Relaxed structures from a DFT study of these cases:
- a 2-atom Zn cluster on Cu(111)
- a single Zn adatom on Cu(111)
- a 3-atom Zn cluster on Cu(111)
- a 4-atom Zn cluster on Cu(111)
- a 5-atom Zn cluster on Cu(111)
- a 6-atom Zn cluster on Cu(111)

They can include metastable forms and reference structures, such as a clean host or a free molecule. Learned potentials proposed many of the starting structures, and made any amorphous part.

A slab (Cu64Zn), relaxed in r2SCAN+rVV10 with the first 32 atoms held:
65
Lattice="10.0709 0 0 5.0354 8.7217 0 0 0 24.7" pbc="T T F"
Cu 1.259 0.727 2
Cu 3.777 0.727 2
Cu 6.294 0.727 2
Cu 8.812 0.727 2
Cu 2.518 2.907 2
Cu 5.035 2.907 2
Cu 7.553 2.907 2
Cu 10.071 2.907 2
Cu 3.777 5.088 2
Cu 6.294 5.088 2
Cu 8.812 5.088 2
Cu 11.33 5.088 2
Cu 5.035 7.268 2
Cu 7.553 7.268 2
Cu 10.071 7.268 2
Cu 12.589 7.268 2
Cu 2.518 1.454 4.056
Cu 5.035 1.454 4.056
Cu 7.553 1.454 4.056
Cu 10.071 1.454 4.056
Cu 3.777 3.634 4.056
Cu 6.294 3.634 4.056
Cu 8.812 3.634 4.056
Cu 11.33 3.634 4.056
Cu 5.035 5.814 4.056
Cu 7.553 5.814 4.056
Cu 10.071 5.814 4.056
Cu 12.589 5.814 4.056
Cu 6.294 7.995 4.056
Cu 8.812 7.995 4.056
Cu 11.33 7.995 4.056
Cu 13.848 7.995 4.056
Cu 2.518 0 6.083
Cu 7.554 0 6.088
Cu 1.26 2.181 6.08
Cu 3.777 2.181 6.081
Cu 6.296 2.183 6.09
Cu 8.812 2.183 6.09
Cu 2.518 4.361 6.08
Cu 5.037 4.362 6.083
Cu 7.554 4.363 6.081
Cu 10.071 4.362 6.083
Cu 3.779 6.542 6.09
Cu 6.296 6.541 6.081
Cu 8.811 6.541 6.081
Cu 11.328 6.542 6.09
Cu 5.037 8.72 6.09
Cu 10.071 8.72 6.09
Cu 1.258 0.735 8.112
Cu 3.779 0.735 8.112
Cu 6.297 0.726 8.115
Cu 8.811 0.726 8.114
Cu 2.518 2.908 8.109
Cu 5.03 2.902 8.112
Cu 7.554 2.905 8.129
Cu 10.078 2.902 8.112
Cu 3.769 5.086 8.112
Cu 6.27 5.073 8.107
Cu 8.838 5.073 8.108
Cu 11.338 5.086 8.112
Cu 5.034 7.27 8.129
Cu 7.554 7.298 8.107
Cu 10.074 7.27 8.129
Cu 12.589 7.271 8.115
Zn 7.554 5.816 10.012

A slab (Cu64Zn), relaxed in r2SCAN+rVV10 with the first 32 atoms held:
65
Lattice="10.0709 0 0 5.0354 8.7217 0 0 0 24.7" pbc="T T F"
Cu 1.259 0.727 2
Cu 3.777 0.727 2
Cu 6.294 0.727 2
Cu 8.812 0.727 2
Cu 2.518 2.907 2
Cu 5.035 2.907 2
Cu 7.553 2.907 2
Cu 10.071 2.907 2
Cu 3.777 5.088 2
Cu 6.294 5.088 2
Cu 8.812 5.088 2
Cu 11.33 5.088 2
Cu 5.035 7.268 2
Cu 7.553 7.268 2
Cu 10.071 7.268 2
Cu 12.589 7.268 2
Cu 2.518 1.454 4.056
Cu 5.035 1.454 4.056
Cu 7.553 1.454 4.056
Cu 10.071 1.454 4.056
Cu 3.777 3.634 4.056
Cu 6.294 3.634 4.056
Cu 8.812 3.634 4.056
Cu 11.33 3.634 4.056
Cu 5.035 5.814 4.056
Cu 7.553 5.814 4.056
Cu 10.071 5.814 4.056
Cu 12.589 5.814 4.056
Cu 6.294 7.995 4.056
Cu 8.812 7.995 4.056
Cu 11.33 7.995 4.056
Cu 13.848 7.995 4.056
Cu 0.015 0.009 6.086
Cu 2.533 0.008 6.083
Cu 5.05 0.007 6.086
Cu 7.567 0.008 6.084
Cu 1.274 2.192 6.087
Cu 3.791 2.188 6.086
Cu 6.309 2.188 6.086
Cu 8.826 2.192 6.088
Cu 2.529 4.366 6.088
Cu 5.05 4.367 6.084
Cu 7.57 4.366 6.088
Cu 10.085 4.368 6.069
Cu 3.79 6.548 6.086
Cu 6.31 6.548 6.086
Cu 8.83 6.548 6.087
Cu 11.341 6.547 6.087
Cu 1.277 0.727 8.114
Cu 3.793 0.736 8.113
Cu 6.308 0.736 8.113
Cu 8.824 0.726 8.114
Cu 2.535 2.914 8.126
Cu 5.051 2.913 8.113
Cu 7.566 2.914 8.126
Cu 10.086 2.884 8.109
Cu 3.8 5.097 8.114
Cu 6.301 5.097 8.114
Cu 8.8 5.111 8.109
Cu 11.371 5.111 8.109
Cu 5.051 7.276 8.113
Cu 7.563 7.282 8.113
Cu 10.086 7.278 8.126
Cu 12.609 7.282 8.114
Zn 10.085 4.368 10.014

A slab (Cu64Zn), relaxed in RPBE with the first 32 atoms held:
65
Lattice="10.3891 0 0 5.1946 8.9972 0 0 0 25.4805" pbc="T T F"
Cu 1.299 0.75 2.063
Cu 3.896 0.75 2.063
Cu 6.493 0.75 2.063
Cu 9.091 0.75 2.063
Cu 2.598 2.999 2.063
Cu 5.194 2.999 2.063
Cu 7.792 2.999 2.063
Cu 10.389 2.999 2.063
Cu 3.896 5.249 2.063
Cu 6.493 5.249 2.063
Cu 9.091 5.249 2.063
Cu 11.688 5.249 2.063
Cu 5.194 7.498 2.063
Cu 7.792 7.498 2.063
Cu 10.389 7.498 2.063
Cu 12.987 7.498 2.063
Cu 2.598 1.5 4.184
Cu 5.194 1.5 4.184
Cu 7.792 1.5 4.184
Cu 10.389 1.5 4.184
Cu 3.896 3.749 4.184
Cu 6.493 3.749 4.184
Cu 9.091 3.749 4.184
Cu 11.688 3.749 4.184
Cu 5.194 5.998 4.184
Cu 7.792 5.998 4.184
Cu 10.389 5.998 4.184
Cu 12.987 5.998 4.184
Cu 6.493 8.248 4.184
Cu 9.091 8.248 4.184
Cu 11.688 8.248 4.184
Cu 14.286 8.248 4.184
Cu 7.792 0 6.272
Cu 1.299 2.25 6.265
Cu 3.896 2.25 6.265
Cu 6.494 2.25 6.272
Cu 9.09 2.251 6.272
Cu 2.597 4.498 6.265
Cu 5.198 4.501 6.271
Cu 7.792 4.502 6.269
Cu 10.385 4.501 6.271
Cu 3.897 6.748 6.272
Cu 6.496 6.747 6.269
Cu 9.088 6.746 6.269
Cu 11.687 6.748 6.272
Cu 5.195 8.996 6.272
Cu 7.792 8.993 6.271
Cu 10.388 8.996 6.272
Cu 6.495 0.749 8.358
Cu 9.089 0.749 8.358
Cu 1.297 0.756 8.356
Cu 3.897 0.756 8.356
Cu 2.597 2.999 8.355
Cu 5.19 2.995 8.356
Cu 7.792 2.993 8.368
Cu 10.394 2.995 8.356
Cu 3.89 5.247 8.356
Cu 6.474 5.238 8.364
Cu 9.109 5.237 8.364
Cu 11.694 5.247 8.356
Cu 5.189 7.501 8.368
Cu 7.792 7.519 8.364
Cu 10.394 7.501 8.368
Cu 12.986 7.499 8.358
Zn 7.792 5.998 10.391

A slab (Cu64Zn), relaxed in PBEsol with the first 32 atoms held:
65
Lattice="10.08 0 0 5.04 8.7295 0 0 0 24.7222" pbc="T T F"
Cu 1.26 0.728 2.002
Cu 3.78 0.728 2.002
Cu 6.3 0.728 2.002
Cu 8.82 0.728 2.002
Cu 2.52 2.91 2.002
Cu 5.04 2.91 2.002
Cu 7.56 2.91 2.002
Cu 10.08 2.91 2.002
Cu 3.78 5.093 2.002
Cu 6.3 5.093 2.002
Cu 8.82 5.093 2.002
Cu 11.34 5.093 2.002
Cu 5.04 7.275 2.002
Cu 7.56 7.275 2.002
Cu 10.08 7.275 2.002
Cu 12.6 7.275 2.002
Cu 2.52 1.455 4.06
Cu 5.04 1.455 4.06
Cu 7.56 1.455 4.06
Cu 10.08 1.455 4.06
Cu 3.78 3.637 4.06
Cu 6.3 3.637 4.06
Cu 8.82 3.637 4.06
Cu 11.34 3.637 4.06
Cu 5.04 5.819 4.06
Cu 7.56 5.819 4.06
Cu 10.08 5.819 4.06
Cu 12.6 5.819 4.06
Cu 6.3 8.002 4.06
Cu 8.82 8.002 4.06
Cu 11.34 8.002 4.06
Cu 13.861 8.002 4.06
Cu 2.521 0 6.088
Cu 7.561 0 6.093
Cu 1.261 2.183 6.085
Cu 3.78 2.183 6.086
Cu 6.302 2.185 6.095
Cu 8.82 2.185 6.094
Cu 2.521 4.365 6.085
Cu 5.041 4.365 6.088
Cu 7.56 4.367 6.086
Cu 10.08 4.365 6.088
Cu 3.783 6.548 6.095
Cu 6.302 6.547 6.086
Cu 8.819 6.547 6.086
Cu 11.339 6.548 6.094
Cu 5.042 8.728 6.095
Cu 10.08 8.728 6.094
Cu 1.259 0.736 8.118
Cu 3.782 0.736 8.118
Cu 6.302 0.727 8.121
Cu 8.819 0.727 8.121
Cu 2.521 2.91 8.116
Cu 5.035 2.905 8.118
Cu 7.561 2.907 8.135
Cu 10.087 2.905 8.118
Cu 3.773 5.09 8.118
Cu 6.275 5.078 8.114
Cu 8.846 5.078 8.114
Cu 11.348 5.09 8.118
Cu 5.038 7.277 8.135
Cu 7.561 7.304 8.114
Cu 10.083 7.277 8.135
Cu 12.601 7.277 8.121
Zn 7.561 5.821 10.02

A slab (Cu64Zn2), relaxed in r2SCAN+rVV10 with the first 32 atoms held:
66
Lattice="10.0709 0 0 5.0354 8.7217 0 0 0 24.7" pbc="T T F"
Cu 1.259 0.727 2
Cu 3.777 0.727 2
Cu 6.294 0.727 2
Cu 8.812 0.727 2
Cu 2.518 2.907 2
Cu 5.035 2.907 2
Cu 7.553 2.907 2
Cu 10.071 2.907 2
Cu 3.777 5.088 2
Cu 6.294 5.088 2
Cu 8.812 5.088 2
Cu 11.33 5.088 2
Cu 5.035 7.268 2
Cu 7.553 7.268 2
Cu 10.071 7.268 2
Cu 12.589 7.268 2
Cu 2.518 1.454 4.056
Cu 5.035 1.454 4.056
Cu 7.553 1.454 4.056
Cu 10.071 1.454 4.056
Cu 3.777 3.634 4.056
Cu 6.294 3.634 4.056
Cu 8.812 3.634 4.056
Cu 11.33 3.634 4.056
Cu 5.035 5.814 4.056
Cu 7.553 5.814 4.056
Cu 10.071 5.814 4.056
Cu 12.589 5.814 4.056
Cu 6.294 7.995 4.056
Cu 8.812 7.995 4.056
Cu 11.33 7.995 4.056
Cu 13.848 7.995 4.056
Cu 0.004 0.003 6.083
Cu 2.517 0.005 6.082
Cu 5.04 0.005 6.082
Cu 7.552 0.003 6.083
Cu 1.258 2.18 6.079
Cu 3.778 2.182 6.097
Cu 6.298 2.18 6.08
Cu 8.813 2.182 6.1
Cu 2.518 4.362 6.084
Cu 5.038 4.362 6.084
Cu 7.552 4.357 6.094
Cu 10.075 4.357 6.094
Cu 3.778 6.544 6.079
Cu 6.297 6.547 6.085
Cu 8.814 6.544 6.092
Cu 11.33 6.547 6.085
Cu 1.228 0.719 8.124
Cu 3.778 0.698 8.107
Cu 6.329 0.719 8.125
Cu 8.814 0.721 8.114
Cu 2.498 2.938 8.115
Cu 5.059 2.937 8.115
Cu 7.556 2.909 8.142
Cu 10.072 2.909 8.142
Cu 3.778 5.095 8.109
Cu 6.3 5.098 8.114
Cu 8.814 5.087 8.111
Cu 11.328 5.098 8.114
Cu 5.032 7.264 8.109
Cu 7.548 7.264 8.124
Cu 10.08 7.264 8.125
Cu 12.596 7.264 8.11
Zn 2.479 1.428 10.064
Zn 5.078 1.427 10.065

A slab (Cu64Zn2), relaxed in r2SCAN+rVV10 with the first 32 atoms held:
66
Lattice="10.0709 0 0 5.0354 8.7217 0 0 0 24.7" pbc="T T F"
Cu 1.259 0.727 2
Cu 3.777 0.727 2
Cu 6.294 0.727 2
Cu 8.812 0.727 2
Cu 2.518 2.907 2
Cu 5.035 2.907 2
Cu 7.553 2.907 2
Cu 10.071 2.907 2
Cu 3.777 5.088 2
Cu 6.294 5.088 2
Cu 8.812 5.088 2
Cu 11.33 5.088 2
Cu 5.035 7.268 2
Cu 7.553 7.268 2
Cu 10.071 7.268 2
Cu 12.589 7.268 2
Cu 2.518 1.454 4.056
Cu 5.035 1.454 4.056
Cu 7.553 1.454 4.056
Cu 10.071 1.454 4.056
Cu 3.777 3.634 4.056
Cu 6.294 3.634 4.056
Cu 8.812 3.634 4.056
Cu 11.33 3.634 4.056
Cu 5.035 5.814 4.056
Cu 7.553 5.814 4.056
Cu 10.071 5.814 4.056
Cu 12.589 5.814 4.056
Cu 6.294 7.995 4.056
Cu 8.812 7.995 4.056
Cu 11.33 7.995 4.056
Cu 13.848 7.995 4.056
Cu 0.019 0.01 6.086
Cu 2.537 0.006 6.089
Cu 5.052 0.008 6.093
Cu 7.572 0.01 6.088
Cu 1.28 2.192 6.087
Cu 3.793 2.193 6.088
Cu 6.308 2.195 6.096
Cu 8.831 2.19 6.086
Cu 2.538 4.368 6.088
Cu 5.048 4.367 6.066
Cu 7.578 4.369 6.082
Cu 10.086 4.373 6.089
Cu 3.797 6.544 6.096
Cu 6.314 6.557 6.082
Cu 8.831 6.551 6.083
Cu 11.346 6.551 6.093
Cu 1.277 0.74 8.113
Cu 3.797 0.739 8.117
Cu 6.317 0.736 8.115
Cu 8.832 0.738 8.114
Cu 2.533 2.915 8.131
Cu 5.037 2.898 8.137
Cu 7.578 2.912 8.128
Cu 10.092 2.915 8.113
Cu 3.77 5.092 8.137
Cu 6.316 5.099 8.051
Cu 8.862 5.104 8.134
Cu 11.351 5.098 8.117
Cu 5.053 7.286 8.128
Cu 7.593 7.302 8.133
Cu 10.097 7.282 8.136
Cu 12.608 7.282 8.115
Zn 5.173 4.441 10.063
Zn 7.471 5.767 10.057

A slab (Cu64Zn2), relaxed in r2SCAN+rVV10 with the first 32 atoms held:
66
Lattice="10.0709 0 0 5.0354 8.7217 0 0 0 24.7" pbc="T T F"
Cu 1.259 0.727 2
Cu 3.777 0.727 2
Cu 6.294 0.727 2
Cu 8.812 0.727 2
Cu 2.518 2.907 2
Cu 5.035 2.907 2
Cu 7.553 2.907 2
Cu 10.071 2.907 2
Cu 3.777 5.088 2
Cu 6.294 5.088 2
Cu 8.812 5.088 2
Cu 11.33 5.088 2
Cu 5.035 7.268 2
Cu 7.553 7.268 2
Cu 10.071 7.268 2
Cu 12.589 7.268 2
Cu 2.518 1.454 4.056
Cu 5.035 1.454 4.056
Cu 7.553 1.454 4.056
Cu 10.071 1.454 4.056
Cu 3.777 3.634 4.056
Cu 6.294 3.634 4.056
Cu 8.812 3.634 4.056
Cu 11.33 3.634 4.056
Cu 5.035 5.814 4.056
Cu 7.553 5.814 4.056
Cu 10.071 5.814 4.056
Cu 12.589 5.814 4.056
Cu 6.294 7.995 4.056
Cu 8.812 7.995 4.056
Cu 11.33 7.995 4.056
Cu 13.848 7.995 4.056
Cu 0.016 0.011 6.091
Cu 2.534 0.009 6.082
Cu 5.052 0.009 6.082
Cu 7.571 0.011 6.091
Cu 1.274 2.19 6.084
Cu 3.793 2.189 6.082
Cu 6.312 2.19 6.084
Cu 8.828 2.19 6.077
Cu 2.532 4.37 6.091
Cu 5.055 4.37 6.092
Cu 7.57 4.369 6.077
Cu 10.086 4.369 6.077
Cu 6.312 6.548 6.091
Cu 8.829 6.548 6.083
Cu 11.345 6.548 6.091
Cu 3.793 6.55 6.09
Cu 1.281 0.732 8.114
Cu 3.794 0.736 8.112
Cu 6.306 0.731 8.114
Cu 8.829 0.736 8.133
Cu 2.542 2.914 8.114
Cu 5.046 2.914 8.115
Cu 7.548 2.904 8.106
Cu 10.109 2.904 8.106
Cu 3.794 5.098 8.117
Cu 6.312 5.096 8.133
Cu 8.829 5.121 8.106
Cu 11.347 5.096 8.132
Cu 5.051 7.276 8.117
Cu 7.569 7.284 8.114
Cu 10.089 7.284 8.114
Cu 12.607 7.276 8.117
Zn 8.829 3.643 10.007
Zn 8.807 3.632 12.511

A slab (Cu64Zn2), relaxed in r2SCAN+rVV10 with the first 32 atoms held:
66
Lattice="10.0709 0 0 5.0354 8.7217 0 0 0 24.7" pbc="T T F"
Cu 1.259 0.727 2
Cu 3.777 0.727 2
Cu 6.294 0.727 2
Cu 8.812 0.727 2
Cu 2.518 2.907 2
Cu 5.035 2.907 2
Cu 7.553 2.907 2
Cu 10.071 2.907 2
Cu 3.777 5.088 2
Cu 6.294 5.088 2
Cu 8.812 5.088 2
Cu 11.33 5.088 2
Cu 5.035 7.268 2
Cu 7.553 7.268 2
Cu 10.071 7.268 2
Cu 12.589 7.268 2
Cu 2.518 1.454 4.056
Cu 5.035 1.454 4.056
Cu 7.553 1.454 4.056
Cu 10.071 1.454 4.056
Cu 3.777 3.634 4.056
Cu 6.294 3.634 4.056
Cu 8.812 3.634 4.056
Cu 11.33 3.634 4.056
Cu 5.035 5.814 4.056
Cu 7.553 5.814 4.056
Cu 10.071 5.814 4.056
Cu 12.589 5.814 4.056
Cu 6.294 7.995 4.056
Cu 8.812 7.995 4.056
Cu 11.33 7.995 4.056
Cu 13.848 7.995 4.056
Cu 0.004 -0.001 6.093
Cu 2.52 0.002 6.082
Cu 5.037 0 6.092
Cu 7.556 0.001 6.09
Cu 1.262 2.182 6.083
Cu 3.78 2.183 6.084
Cu 6.298 2.184 6.093
Cu 8.813 2.184 6.093
Cu 2.521 4.363 6.084
Cu 5.042 4.365 6.09
Cu 7.553 4.363 6.078
Cu 10.074 4.362 6.082
Cu 3.782 6.543 6.093
Cu 6.296 6.54 6.078
Cu 8.814 6.542 6.077
Cu 11.331 6.543 6.092
Cu 1.261 0.737 8.115
Cu 3.781 0.735 8.118
Cu 6.299 0.727 8.119
Cu 8.813 0.728 8.119
Cu 2.521 2.909 8.115
Cu 5.034 2.905 8.117
Cu 7.557 2.909 8.135
Cu 10.081 2.904 8.115
Cu 3.773 5.088 8.117
Cu 6.28 5.079 8.124
Cu 8.839 5.073 8.097
Cu 11.339 5.088 8.118
Cu 5.039 7.27 8.135
Cu 7.554 7.299 8.097
Cu 10.074 7.27 8.132
Cu 12.591 7.272 8.119
Zn 7.58 5.831 10.006
Zn 8.596 6.405 12.222

A slab (Cu64Zn2), relaxed in RPBE with the first 32 atoms held:
66
Lattice="10.3891 0 0 5.1946 8.9972 0 0 0 25.4805" pbc="T T F"
Cu 1.299 0.75 2.063
Cu 3.896 0.75 2.063
Cu 6.493 0.75 2.063
Cu 9.091 0.75 2.063
Cu 2.598 2.999 2.063
Cu 5.194 2.999 2.063
Cu 7.792 2.999 2.063
Cu 10.389 2.999 2.063
Cu 3.896 5.249 2.063
Cu 6.493 5.249 2.063
Cu 9.091 5.249 2.063
Cu 11.688 5.249 2.063
Cu 5.194 7.498 2.063
Cu 7.792 7.498 2.063
Cu 10.389 7.498 2.063
Cu 12.987 7.498 2.063
Cu 2.598 1.5 4.184
Cu 5.194 1.5 4.184
Cu 7.792 1.5 4.184
Cu 10.389 1.5 4.184
Cu 3.896 3.749 4.184
Cu 6.493 3.749 4.184
Cu 9.091 3.749 4.184
Cu 11.688 3.749 4.184
Cu 5.194 5.998 4.184
Cu 7.792 5.998 4.184
Cu 10.389 5.998 4.184
Cu 12.987 5.998 4.184
Cu 6.493 8.248 4.184
Cu 9.091 8.248 4.184
Cu 11.688 8.248 4.184
Cu 14.286 8.248 4.184
Cu 0.007 0.004 6.273
Cu 2.597 0.006 6.272
Cu 5.194 0.006 6.272
Cu 7.785 0.004 6.272
Cu 1.297 2.247 6.266
Cu 3.896 2.248 6.288
Cu 6.494 2.247 6.266
Cu 9.09 2.249 6.281
Cu 2.596 4.496 6.271
Cu 5.196 4.496 6.271
Cu 7.789 4.494 6.277
Cu 10.392 4.494 6.277
Cu 3.896 6.748 6.264
Cu 9.09 6.749 6.275
Cu 6.494 6.752 6.269
Cu 11.687 6.752 6.268
Cu 1.273 0.744 8.381
Cu 3.896 0.724 8.374
Cu 6.519 0.744 8.381
Cu 9.09 0.743 8.359
Cu 2.574 3.022 8.367
Cu 5.218 3.022 8.368
Cu 7.795 3.001 8.381
Cu 10.385 3.001 8.381
Cu 9.09 5.247 8.355
Cu 3.896 5.252 8.354
Cu 6.497 5.255 8.358
Cu 11.684 5.255 8.358
Cu 5.191 7.492 8.355
Cu 7.787 7.492 8.366
Cu 10.394 7.492 8.366
Cu 12.99 7.492 8.354
Zn 2.535 1.473 10.431
Zn 5.257 1.472 10.432

A slab (Cu64Zn2), relaxed in PBEsol with the first 32 atoms held:
66
Lattice="10.08 0 0 5.04 8.7295 0 0 0 24.7222" pbc="T T F"
Cu 1.26 0.728 2.002
Cu 3.78 0.728 2.002
Cu 6.3 0.728 2.002
Cu 8.82 0.728 2.002
Cu 2.52 2.91 2.002
Cu 5.04 2.91 2.002
Cu 7.56 2.91 2.002
Cu 10.08 2.91 2.002
Cu 3.78 5.093 2.002
Cu 6.3 5.093 2.002
Cu 8.82 5.093 2.002
Cu 11.34 5.093 2.002
Cu 5.04 7.275 2.002
Cu 7.56 7.275 2.002
Cu 10.08 7.275 2.002
Cu 12.6 7.275 2.002
Cu 2.52 1.455 4.06
Cu 5.04 1.455 4.06
Cu 7.56 1.455 4.06
Cu 10.08 1.455 4.06
Cu 3.78 3.637 4.06
Cu 6.3 3.637 4.06
Cu 8.82 3.637 4.06
Cu 11.34 3.637 4.06
Cu 5.04 5.819 4.06
Cu 7.56 5.819 4.06
Cu 10.08 5.819 4.06
Cu 12.6 5.819 4.06
Cu 6.3 8.002 4.06
Cu 8.82 8.002 4.06
Cu 11.34 8.002 4.06
Cu 13.861 8.002 4.06
Cu 0.004 0.003 6.088
Cu 2.519 0.005 6.087
Cu 5.044 0.005 6.087
Cu 7.559 0.003 6.088
Cu 1.259 2.182 6.085
Cu 3.781 2.183 6.102
Cu 6.304 2.182 6.085
Cu 8.822 2.184 6.105
Cu 2.521 4.366 6.089
Cu 5.043 4.366 6.089
Cu 7.559 4.361 6.099
Cu 10.084 4.361 6.099
Cu 3.782 6.55 6.084
Cu 6.303 6.553 6.09
Cu 8.822 6.55 6.097
Cu 11.34 6.553 6.09
Cu 1.229 0.72 8.13
Cu 3.782 0.698 8.113
Cu 6.335 0.72 8.131
Cu 8.822 0.722 8.12
Cu 2.5 2.94 8.121
Cu 5.064 2.94 8.121
Cu 7.563 2.912 8.149
Cu 10.081 2.912 8.148
Cu 3.782 5.1 8.116
Cu 6.306 5.102 8.12
Cu 8.822 5.092 8.117
Cu 11.338 5.102 8.12
Cu 5.037 7.27 8.116
Cu 7.555 7.271 8.13
Cu 10.089 7.271 8.131
Cu 12.607 7.27 8.116
Zn 2.481 1.429 10.072
Zn 5.083 1.428 10.072

A slab (Cu64Zn2), relaxed in RPBE with the first 32 atoms held:
66
Lattice="10.3891 0 0 5.1946 8.9972 0 0 0 25.4805" pbc="T T F"
Cu 1.299 0.75 2.063
Cu 3.896 0.75 2.063
Cu 6.493 0.75 2.063
Cu 9.091 0.75 2.063
Cu 2.598 2.999 2.063
Cu 5.194 2.999 2.063
Cu 7.792 2.999 2.063
Cu 10.389 2.999 2.063
Cu 3.896 5.249 2.063
Cu 6.493 5.249 2.063
Cu 9.091 5.249 2.063
Cu 11.688 5.249 2.063
Cu 5.194 7.498 2.063
Cu 7.792 7.498 2.063
Cu 10.389 7.498 2.063
Cu 12.987 7.498 2.063
Cu 2.598 1.5 4.184
Cu 5.194 1.5 4.184
Cu 7.792 1.5 4.184
Cu 10.389 1.5 4.184
Cu 3.896 3.749 4.184
Cu 6.493 3.749 4.184
Cu 9.091 3.749 4.184
Cu 11.688 3.749 4.184
Cu 5.194 5.998 4.184
Cu 7.792 5.998 4.184
Cu 10.389 5.998 4.184
Cu 12.987 5.998 4.184
Cu 6.493 8.248 4.184
Cu 9.091 8.248 4.184
Cu 11.688 8.248 4.184
Cu 14.286 8.248 4.184
Cu 3.891 2.246 6.266
Cu 9.086 2.25 6.266
Cu 6.494 2.25 6.272
Cu 11.677 2.25 6.273
Cu 5.191 4.496 6.273
Cu 7.789 4.495 6.266
Cu 10.382 4.495 6.266
Cu 12.98 4.496 6.273
Cu 6.489 6.744 6.273
Cu 9.085 6.739 6.272
Cu 11.682 6.744 6.273
Cu 14.28 6.745 6.273
Cu 7.787 8.995 6.265
Cu 10.384 8.995 6.265
Cu 12.982 8.996 6.273
Cu 15.578 8.996 6.273
Cu 1.298 0.744 8.357
Cu 3.891 0.747 8.356
Cu 6.484 0.744 8.356
Cu 9.086 0.743 8.369
Cu 2.598 2.995 8.357
Cu 5.185 2.995 8.357
Cu 7.773 2.989 8.366
Cu 10.398 2.989 8.366
Cu 3.891 5.247 8.359
Cu 6.485 5.248 8.369
Cu 11.687 5.248 8.37
Cu 9.085 5.262 8.366
Cu 5.188 7.494 8.359
Cu 7.786 7.501 8.356
Cu 10.385 7.501 8.356
Cu 12.983 7.495 8.359
Zn 9.086 3.747 10.381
Zn 9.109 3.755 13.051

A slab (Cu64Zn2), relaxed in PBEsol with the first 32 atoms held:
66
Lattice="10.08 0 0 5.04 8.7295 0 0 0 24.7222" pbc="T T F"
Cu 1.26 0.728 2.002
Cu 3.78 0.728 2.002
Cu 6.3 0.728 2.002
Cu 8.82 0.728 2.002
Cu 2.52 2.91 2.002
Cu 5.04 2.91 2.002
Cu 7.56 2.91 2.002
Cu 10.08 2.91 2.002
Cu 3.78 5.093 2.002
Cu 6.3 5.093 2.002
Cu 8.82 5.093 2.002
Cu 11.34 5.093 2.002
Cu 5.04 7.275 2.002
Cu 7.56 7.275 2.002
Cu 10.08 7.275 2.002
Cu 12.6 7.275 2.002
Cu 2.52 1.455 4.06
Cu 5.04 1.455 4.06
Cu 7.56 1.455 4.06
Cu 10.08 1.455 4.06
Cu 3.78 3.637 4.06
Cu 6.3 3.637 4.06
Cu 8.82 3.637 4.06
Cu 11.34 3.637 4.06
Cu 5.04 5.819 4.06
Cu 7.56 5.819 4.06
Cu 10.08 5.819 4.06
Cu 12.6 5.819 4.06
Cu 6.3 8.002 4.06
Cu 8.82 8.002 4.06
Cu 11.34 8.002 4.06
Cu 13.861 8.002 4.06
Cu 0.016 0.011 6.096
Cu 2.537 0.009 6.087
Cu 5.057 0.009 6.087
Cu 7.578 0.011 6.096
Cu 1.275 2.192 6.089
Cu 3.796 2.191 6.087
Cu 6.318 2.192 6.089
Cu 8.836 2.192 6.082
Cu 2.534 4.373 6.096
Cu 5.059 4.374 6.097
Cu 7.577 4.373 6.082
Cu 10.095 4.373 6.082
Cu 3.797 6.556 6.094
Cu 6.318 6.554 6.096
Cu 8.837 6.554 6.088
Cu 11.355 6.553 6.096
Cu 1.282 0.732 8.121
Cu 3.797 0.736 8.119
Cu 6.312 0.732 8.12
Cu 8.837 0.737 8.139
Cu 2.544 2.916 8.121
Cu 5.051 2.916 8.121
Cu 7.555 2.906 8.112
Cu 10.118 2.907 8.112
Cu 3.797 5.103 8.123
Cu 6.317 5.101 8.139
Cu 8.837 5.126 8.112
Cu 11.357 5.101 8.139
Cu 5.056 7.283 8.123
Cu 7.576 7.29 8.12
Cu 10.098 7.29 8.12
Cu 12.619 7.283 8.123
Zn 8.837 3.647 10.015
Zn 8.816 3.635 12.521

A slab (Cu64Zn3), relaxed in r2SCAN+rVV10 with the first 32 atoms held:
67
Lattice="10.0709 0 0 5.0354 8.7217 0 0 0 24.7" pbc="T T F"
Cu 1.259 0.727 2
Cu 3.777 0.727 2
Cu 6.294 0.727 2
Cu 8.812 0.727 2
Cu 2.518 2.907 2
Cu 5.035 2.907 2
Cu 7.553 2.907 2
Cu 10.071 2.907 2
Cu 3.777 5.088 2
Cu 6.294 5.088 2
Cu 8.812 5.088 2
Cu 11.33 5.088 2
Cu 5.035 7.268 2
Cu 7.553 7.268 2
Cu 10.071 7.268 2
Cu 12.589 7.268 2
Cu 2.518 1.454 4.056
Cu 5.035 1.454 4.056
Cu 7.553 1.454 4.056
Cu 10.071 1.454 4.056
Cu 3.777 3.634 4.056
Cu 6.294 3.634 4.056
Cu 8.812 3.634 4.056
Cu 11.33 3.634 4.056
Cu 5.035 5.814 4.056
Cu 7.553 5.814 4.056
Cu 10.071 5.814 4.056
Cu 12.589 5.814 4.056
Cu 6.294 7.995 4.056
Cu 8.812 7.995 4.056
Cu 11.33 7.995 4.056
Cu 13.848 7.995 4.056
Cu 2.518 0.004 6.084
Cu 5.039 0.003 6.089
Cu 7.569 0.009 6.103
Cu 10.074 0.011 6.091
Cu 1.262 2.182 6.088
Cu 3.777 2.181 6.085
Cu 6.3 2.184 6.087
Cu 8.823 2.178 6.091
Cu 2.518 4.361 6.085
Cu 5.04 4.364 6.085
Cu 7.562 4.361 6.091
Cu 10.074 4.359 6.084
Cu 3.782 6.544 6.087
Cu 6.299 6.549 6.091
Cu 8.816 6.543 6.079
Cu 11.334 6.543 6.089
Cu 3.789 0.742 8.126
Cu 6.299 0.726 8.116
Cu 1.268 0.757 8.131
Cu 2.535 2.917 8.115
Cu 5.04 2.909 8.111
Cu 7.545 2.879 8.114
Cu 10.102 2.899 8.131
Cu 3.78 5.091 8.11
Cu 6.284 5.082 8.125
Cu 8.845 5.111 8.112
Cu 11.349 5.09 8.126
Cu 5.007 7.274 8.114
Cu 7.59 7.285 8.112
Cu 10.09 7.279 8.124
Cu 12.59 7.272 8.116
Cu 8.826 0.735 8.185
Zn 8.838 3.641 10.051
Zn 6.314 8.013 10.051
Zn 7.677 5.885 10.157
